Computed values

crystal & system & theory & remark & result \\
\hline
underdense amorphous InGaZnO$_{4}$ of density 5.53 g/cm³ & Ga atom (bonded to 4 O; 3.59 Å from the defect) at an O vacancy (charge 0; the missing O was bonded to 1 In, 1 Ga and 2 Zn; nearest metals Ga at 1.6 Å, Zn at 1.8 Å, In at 2.2 Å, Zn at 2.6 Å and Ga at 3.5 Å) & r²SCAN & such values missed their lab check; a learned potential made the glass & quadrupole interaction constant C_Q of the ⁷¹Ga nucleus 13.9 MHz; asymmetry parameter η of the electric field gradient tensor 0.59 \\
amorphous Ga$_{2}$O$_{3}$ (a-Ga$_{2}$O$_{3}$) & Ga atom (bonded to 5 O; 3.73 Å from the defect) at an O vacancy holding one H (charge -1; as H on metal; the missing O was bonded to 3 Ga; nearest metals Ga at 1.6 Å, Ga at 1.6 Å, Ga at 2.1 Å, Ga at 3.3 Å and Ga at 3.4 Å) & LAK on r2SCAN geometries & such values missed their lab check; a learned potential made the glass; metals trap two of the electrons, and in HSE06 such forms are almost never as stable as charge +1; the sign means little, as η is near 1 & quadrupole interaction constant C_Q of the ⁷¹Ga nucleus -29.8 MHz \\
amorphous indium-gallium oxide (1:1 In:Ga) & Ga atom (bonded to 4 O; 3.40 Å from the defect) at an O vacancy (charge 0; the missing O was bonded to 3 In; nearest metals In at 1.7 Å, In at 1.9 Å, In at 2.6 Å, Ga at 3.4 Å and Ga at 3.5 Å) & r²SCAN & such values missed their lab check; a learned potential made the glass & quadrupole interaction constant C_Q of the ⁷¹Ga nucleus 20.6 MHz; asymmetry parameter η of the electric field gradient tensor 0.84 \\
amorphous In-Ga-Zn-O (In:Ga:Zn = 1:3:2) & Ga atom (neighbours O at 1.80, 1.82 and 1.85 Å; H at 1.67 Å; nearest metal Ga at 2.83 Å; 1.67 Å from the defect) at an O vacancy holding one H (charge +1; as H on metal; the missing O was bonded to 2 Ga and 1 Zn; nearest metals Ga at 2.0 Å, Ga at 2.0 Å, Zn at 2.9 Å, Ga at 3.2 Å and Ga at 3.3 Å) & HSE06 on r2SCAN geometries & such values missed their lab check; a learned potential made the glass & quadrupole interaction constant C_Q of the ⁷¹Ga nucleus 15.9 MHz; asymmetry parameter η of the electric field gradient tensor 0.86 \\